DFT results

| Formula | Case | Method | Remark | Bader effective charge of nickel in the ground state [e] | Final-state Bader charge of Ni, including the core-hole charge [e] |
|---|---|---|---|---|---|
| clean NiAl(110) | surface Ni atom (bonded to H, 6 Al and 4 Ni; 0.2 Å below the adsorbate-free surface's top heavy atom; one of 3 alike) beside reacted trisilylamine (split into H7NSi3 (on Al and Ni) and 2 × H (on Ni)), coverage 1.08 × 10¹⁴ cm⁻² | r²SCAN on r²SCAN+rVV10 geometries | other products may be lower | -1.60 | -0.83 |